tetragonal IrLaP (I4_1md) (after r2SCAN structural relaxation) was studied in HSE06, where its Fermi velocity averaged over the Fermi surface equals 5.11 ×10⁵ m/s.

Within harmonic transition-state theory on optB88-vdW//rev-vdW-DF2, the reaction Ru(cyclo[CCHCHCHCH])(Cp)* → Ru(Cp)* + cyclo[CCHCHCHCH]* on Ru(10-15) (remark: the same calculation in rev-vdW-DF2 missed its lab check on barriers) is found to have a log10(k_f/s⁻¹) at 200 °C of 4.8, a log10(k_f/s⁻¹) at 300 °C of 6.2, a log10(k_f/s⁻¹) at 400 °C of 7.2 and a common logarithm of the rate constant of the back reaction in s⁻¹ per site, at 300 °C and unit coverages of -1.1.

Within r2SCAN on r2SCAN+rVV10 geometries, a surface O atom (bonded to H and 2 Al, and to Hf of the adsorbate; 0.1 Å above the adsorbate-free surface's top heavy atom; one of 2 alike) beside the adsorbed product of the step O-H* + Hf(OMe)4 → O-Hf(OMe)3* + MeOH on hydroxylated α-Al2O3(0001) (15.3 bridging OH/nm²) (at a coverage of 0.73/nm²) (remark: the product may have lower forms) is found to have a ground-state QTAIM charge of O of -1.45 e, a Bader atomic charge q(O) in the core-hole final state, hole charge counted of -0.90 e and a max–min spread in initial-state O 1s chemical shifts among like atoms of 0.07 eV.

A C atom (in C3H9HfO3; bonded to 3 H and O; C-O 1.45 Å) of reacted Hf(OMe)4 (split into C3H9HfO3 (on O and Si) and CH3O (on Si)) on dried amorphous SiO2 surface with strained, exposed Si and a free OH density of 1.4 nm⁻² (at a coverage of 0.69/nm²) was studied in r2SCAN ΔSCF on r2SCAN+rVV10 geometries (remark: not checked against measurements; one small patch, and a learned potential made the glass; the surface is metastable, as it has a lower form; other products may be lower), where its C 1s BE shift referenced to C with 3 H and one O as bonded neighbours in Hf(OMe)4 vapour equals 0.81 eV, its initial-state part of the C 1s shift (relative to C bonded to 3 H and O in gaseous Hf(OMe)4) equals 1.44 eV and its final-state (screening) part of the C 1s shift (relative to C bonded to 3 H and O in gaseous Hf(OMe)4) equals -0.63 eV.

Within LAK on r2SCAN geometries, an O atom (bonded to 1 In and 3 Zn; 3.12 Å from the defect) at an O vacancy holding one H (charge +1; as H on metal; the missing O was bonded to 1 In, 1 Ga and 2 Zn; nearest metals Zn at 1.9 Å, In at 2.0 Å, Ga at 2.9 Å, Zn at 3.5 Å and Zn at 3.6 Å) in amorphous In-Ga-Zn oxide (In:Ga:Zn = 5:1:6) (remark: such values missed their lab check; a learned potential made the glass; includes a lasting rearrangement of the glass) is found to have a ¹⁷O NMR quadrupolar coupling parameter C_Q of -1.23 MHz.

Within ωB97M-V/C-PCM//B3LYP-D4, the reaction H2O + GeH2F(SiH3) → H2 + GeHF(OH)(SiH3) in aqueous solution (1 mol dm⁻³ in pure water, undissociated forms, no explicit solvent) (remark: checked against only a few measurements) is found to have a Gibbs free energy of reaction at 25 °C of -25.1 kJ/mol.

Slip by 1/2[1-11] on (110) in IrAl (Pm-3m) (under 3% compressive strain along the plane's normal, counting the work against that constant stress) was studied in PBEsol on r2SCAN geometries (remark: not checked against measurements; the energy rises all the way to the end), where its unstable stacking fault energy γ_usf with relaxation only normal to the slip plane equals 1805 mJ/m².

An O atom (bonded to 4 In at 2.22 to 2.38 Å) in amorphous In2O3 (defect-free, quenched sample 1) was studied in r2SCAN (remark: such values missed their lab check; a learned potential made the glass), where its ¹⁷O NMR quadrupolar coupling parameter C_Q equals -2.25 MHz and its electric field gradient asymmetry parameter equals 0.76.

an extra Ru atom in amorphous Si3N4 (mean over cells' lowest sites) was studied in r2SCAN+rVV10 on r2SCAN geometries (remark: not checked against measurements; a learned potential made the glass; the guest binds to a flaw of the glass in some cells; inside a band), where its (+3/+2) defect level above the top of the valence band equals -0.31 eV.

An O atom (bonded to 2 In and 2 Ga; to 1 In and 2 Ga without the defect; 3.62 Å from the defect) at an O vacancy (charge +2; the missing O was bonded to 2 In and 1 Ga; nearest metals In at 2.1 Å, Ga at 2.5 Å, In at 2.6 Å, In at 3.2 Å and In at 3.3 Å) in amorphous In-Ga-O with In:Ga = 1:1 was studied in LAK on r2SCAN geometries (remark: such values missed their lab check; a learned potential made the glass; includes a lasting rearrangement of the glass; the sign means little, as η is near 1), where its ¹⁷O NMR quadrupolar coupling parameter C_Q equals -1.91 MHz.

tetragonal Hf0.5Zr0.5O2 in P42/nmc with La at 6.25% and Al at 6.25% of the cation sites and O vacancies at 3.12% of the O sites for charge neutrality (zero pressure, one Hf14Zr14La2Al2O62 SQS) was studied in LDA (remark: the same calculation in r2SCAN+rVV10 missed its lab check; the tetragonal cell is distorted, and is tetragonal only on average), where its average low-frequency dielectric constant at constant strain equals 28.4, its lowest eigenvalue of the clamped static dielectric tensor equals 24.1, its median principal value of the static relative permittivity tensor, constant strain equals 27.5 and its greatest principal value of the static relative permittivity tensor at zero strain change equals 33.6.

atomic Cl adsorbed on bare Ti(0001) (coverage 0.84 per nm²) was studied in rev-vdW-DF2 (remark: the same calculation in r2SCAN+rVV10 missed its lab check; the program warned about an electronic state), where its adsorption energy (negative if bound) equals -5.17 eV and its adsorption energy relative to ½ Cl2 equals -3.76 eV.

Within ωB97M-V//ωB97X-D3(BJ), CF3⁻ formation from Ta(CF3)Cl4 by gas-phase DEA with loss of neutral TaCl4 (remark: not checked against measurements) is found to have a thermochemical threshold at 0 K of 0.27 eV.

An interstitial fluorine atom (F_i) in cubic Ir (Fm-3m) (most stable position, F coordination: 4 Ir) was studied in r2SCAN, where its d_min(F-Ir) equals 2.01 Å and its shortest distance from F to any Ir site of the undistorted host lattice equals 1.67 Å.

Within B2GP-PLYP-D3(BJ)//ωB97X-D3(BJ), dissociative electron attachment to gas-phase SiHFBrI yielding Br⁻ and SiHFI (remark: not checked against measurements) is found to have a thermochemical threshold at 0 K of 0.70 eV.

Within B2GP-PLYP-D3(BJ)//ωB97X-D3(BJ), the gas-phase dissociative electron attachment e⁻ + tBuNHNH2 → tBu⁻ + N2H3 (parent molecule: tert-butylhydrazine) (remark: not checked against measurements) is found to have a thermochemical threshold at 0 K of 2.79 eV.

A vacancy of O next to a vacancy of Ti in rutile TiO2 (P42/mnm) (charge -1, spin 1/2, about C1 symmetry, nucleus: O with 3 Ti at 1.93 to 2.00 Å, 2.65 Å from the atom with the most spin) was studied in HSE06 (remark: this charge is never the stable one), where its ¹⁷O isotropic hyperfine coupling constant equals -4.82 MHz, its A_dip(¹⁷O) (A∥ = A_iso + 2A_dip) equals -3.47 MHz, its oxygen-17 quadrupole coupling constant (QCC) equals 2.11 MHz, its asymmetry parameter η equals 0.62, its integrated spin magnetization in the atom's Voronoi volume equals 0.018 electrons and its N_s↑ − N_s↓ in the atom's PAW sphere equals 0.001 electrons.

Within r2SCAN-D4//ωB97X-D3(BJ), the gas-phase dissociation GaMe2(OH) → GaMe2 + OH (remark: not checked against measurements) is found to have a bond dissociation energy D_0 of 4.53 eV.

Within r2SCAN+rVV10, Hf(NEtMe)4 adsorbed on bare InP(110) (adsorbed as the whole molecule, 0.68 per square nanometre) is found to have a d_min(Hf_ads-P_surf) of 2.79 Å, a d_min(N_ads-In_surf) of 2.31 Å, a largest Hf-N bond length change upon adsorption of 0.247 Å, a largest C-N bond length change upon adsorption of 0.028 Å and a largest C-H bond length change upon adsorption of -0.012 Å.

A surface Si atom (bonded to 4 Ni, and to C of the adsorbate; 0.1 Å above the adsorbate-free surface's top heavy atom) beside intact adsorbed CF2 on bare NiSi(010), in the setting Pnma, whose b is the shortest axis (coverage 0.89 per nm²) was studied in r2SCAN ΔSCF on r2SCAN+rVV10 geometries (remark: its lab check passed, but had no case like this; the thin slab distorts; the surface is metastable, as it has a lower form; at best metastable, as a reacted form is lower; a bond of the surface opens), where its BE(Si 2p3/2) relative to the Fermi edge with single-line experimental calibration equals 99.11 eV, its Si 2p3/2 core-level shift with respect to the substrate line equals -0.46 eV, its initial-state contribution to the substrate-referenced silicon 2p3/2 binding-energy shift equals -0.38 eV and its Si 2p3/2 final-state shift vs. the substrate line equals -0.08 eV.

the gas-phase reaction InHBr2 → InHBr + Br was studied in CCSD(T)//PBE0-D3(BJ) (remark: not checked against measurements), where its bond strength as the dissociation enthalpy at T = 298 K equals 331.4 kJ/mol.

Within harmonic transition-state theory on rev-vdW-DF2, the reaction MoCl* → Mo* + Cl* on Mo(321) precovered with 7.2 Cl per nm² (1.11 nm² cell) (remark: this method missed its lab check on clean surfaces' barriers; the layer rearranges into a higher form than its reference, and a lower one may exist; an adsorbed state may be short-lived; the barrier may be far too high, as the path may not begin at the reactant's lowest pose; the saddle has no imaginary mode on a rigid slab; may be too fast, as any rise to the separated fragments isn't counted) is found to have a log10(k_f/s⁻¹) at 200 °C of 2.5, a log10(k_f/s⁻¹) at 300 °C of 4.3 and a log10(k_f/s⁻¹) at 400 °C of 5.5.

An aluminum substitutional on silicon (Al_Si) in 3C-SiC (F-43m) (q = -1) was studied in PBEsol, where its on-site IFC of Al (isotropic) equals 19.2 eV/Å².

the gas-phase reaction C6H5NH2 + Si(OCH3)(OSiH3)3 → Si(OH)(OSiH3)3 + C6H5NHCH3 (second reactant: a molecular model of a methoxy group; surface modeled: silica) was studied in PBE0-D3(BJ)//ωB97X-D3(BJ) (remark: not checked against measurements), where its activation enthalpy ΔH‡ at 298 K for the singlet pathway from isolated reactants equals 263.2 kJ/mol.